{"formula": "fcc Pd(110)/cubic BAs(110) interface", "xc": "r²SCAN+rVV10", "remark": "this method failed a lab check: work of separation", "work of separation [J/m²]": 2.75}
{"formula": "fcc Pt(110)/PuBr3-type DyCl3(010) interface", "xc": "r²SCAN+rVV10", "remark": "this method failed a lab check: work of separation", "work of separation [J/m²]": 0.526}